Calculated properties

| Formula | Space group | Case | measured | Functional | Remark | Formation energy [eV per atom] |
|---|---|---|---|---|---|---|
| Nb3MoO8 | Cm, monoclinic | - | - | r2SCAN meta-GGA | - | -2.53 |
| Ba0.25Ca0.75Zn2Si2 | I4/mmm, tetragonal | random substitutional alloy | - | r2SCAN meta-GGA | - | -0.33 |
| Cu2ZnSnSe4 | I-42m, tetragonal | - | Cu2ZnSnSe4 (I-4): formation enthalpy = -391.91 kJ/mol (298 K, calorimetry from elements) | r2SCAN meta-GGA | - | -0.47 |
| rock-salt HgSe | - | - | HgSe (α, F-43m): formation enthalpy = -58 kJ/mol, or -0.301 eV/atom (298 K, average of high-temperature measurements, third law vapour pressure) | r2SCAN meta-GGA | - | -0.12 |
| SrGa3AlO7 | C2/c | random alloy | - | r2SCAN meta-GGA | - | -2.55 |
| BaGe2O5 | Cmce | - | - | r2SCAN meta-GGA | - | -2.24 |
| Pb0.756Zn0.244Se | Fm-3m | random alloy | - | r2SCAN+rVV10 | The cell didn't keep the structure that is given, since its atoms moved up to 1.0 Å from their sites, so its values are those of a distorted form | -0.61 |
| CsAgHfTe3 | P21/m | - | - | r2SCAN+rVV10 | - | -0.93 |
| LaMn7O12 | Im-3 | - | - | r2SCAN meta-GGA | - | -2.32 |
| Pu3Br7F | Cm | - | - | r2SCAN+rVV10 | - | -2.10 |
| BaLa2ZnS5 | I4/mcm, tetragonal | - | - | r2SCAN meta-GGA | - | -2.18 |
| Tl4ThSe4 | C2/m, monoclinic | - | - | r2SCAN+rVV10 | - | -1.00 |
| ordered ZnTe0.5Se0.5 | Cm, monoclinic | - | - | r2SCAN+rVV10 | - | -0.66 |
| Y4C5 | Pbam, orthorhombic | - | - | r2SCAN meta-GGA | - | -0.47 |
| ordered ZnTe0.8Se0.2 | P3m1, trigonal | - | - | r2SCAN+rVV10 | - | -0.57 |
| Y1.75Ca0.25Ru2O7 | Fd-3m, cubic | random substitutional alloy | - | r2SCAN meta-GGA | - | -2.41 |